DFT results

[DFT-r2SCAN] baddeleyite-type hafnium(IV) oxide, tin-oxygen pair (Sn_Hf–O_i), charge -2: O Bader charge averaged over 2 atoms located 1.6 Å from the center of the defect = -1.28 e, Bader charge of one O atom 2.0 Å from the defect center = -1.34 e, Bader charge of one O atom 2.1 Å from the defect center = -1.34 e, Bader charge of one Hf atom 2.1 Å from the defect center = 2.64 e, Bader charge of one O atom 2.2 Å from the defect center = -1.29 e, Bader charge of one Hf atom 2.3 Å from the defect center = 2.62 e
[r²SCAN-D4//ωB97X-D3(BJ)] the gas-phase dissociative electron attachment e⁻ + Mo(iPrCp)2 → Mo(iPrCp) + iPrCp⁻ (remark: not checked against measurements): reaction threshold energy from thermochemistry at 0 K = 3.58 eV
[r²SCAN+rVV10] HF-treated TiO2 anatase (101) (bare before treatment, 5.2 HF/nm² adsorbed), removal of one surface atom as H2O(g), 1.16 nm² cell (remark: not checked against measurements; an upper bound): lowest-energy removal cost among the sites examined, any ligands taken off the surface = 1.47 eV
[r²SCAN+rVV10//rev-vdW-DF2] adlayer of tmeda on Ni(111), 1.32 nm² cell, tmeda: tetramethylethylenediamine (remark: not checked against measurements): integral adsorption energy per adsorbate at 0.8 nm⁻² (negative if bound) = -2.05 eV, integral adsorption energy per adsorbate at 1.5 nm⁻² (negative if bound) = -1.75 eV, integral adsorption energy per adsorbate at 2.3 nm⁻² (negative if bound) = -1.40 eV, integral adsorption energy per adsorbate at 3.0 nm⁻² (negative if bound) = -1.20 eV
[r²SCAN+rVV10//rev-vdW-DF2] splitting of chemisorbed SiBr3CH3 into adsorbed SiBr2CH3 and a bromine adatom on Si-terminated C54-type TiSi2(111) (remark: not checked against measurements): reaction energy with each species adsorbed separately = -0.64 eV
[PBEsol ΔSCF on HSE06 geometries] SiO2 on (001) silicon (model 3), Si atom (bonded to 4 Si at 2.35 to 2.39 Å; 2.3 Å from the defect's centre; 3.3 Å into the Si from the interface) at a Si vacancy (charge -1; spin moment 1 μB; 4.8 Å into the Si from the interface) in a stack (remark: atoms' shifts narrowly missed their lab check; one small model of the interface; atoms move off their sites; the frozen core made Si's shifts 12% too large in test molecules): Si 2p ΔBE (initial-state part, ref. mean BE inside the Si without the defect) = -0.35 eV, final-state relaxation part of the Si 2p chemical shift vs. the average line inside defect-free silicon = -0.01 eV
[HSE06 on r²SCAN+rVV10 geometries] ZnO with dual cation substitution by Li (4.17%) and In (4.17%) in the layered-hexagonal (h-BN-type) phase, layers held planar, stress-free, one quasi-random Zn44Li2In2O48 cell (remark: not checked against measurements): total energy relative to the wurtzite structure = 110.3 meV per formula unit
[r²SCAN+rVV10] Si0.5Ge0.5(100)(2×1) with one H per dimer atom, etch step H(g) → H (on its neighbour Si), with the surface's Ge-Si parted (the first reaction of H• near the Ge-Si back bond of (*Si)2GeH2; once the site has reacted with 1 H2), at a site where one Si atom starts bonded to Si at 2.36, Ge at 2.38, Ge at 2.39, Ge at 2.40 Å, 1.22 nm² cell (remark: not checked against measurements; one random arrangement of the alloy): product energy with respect to the separated reactants = -1.02 eV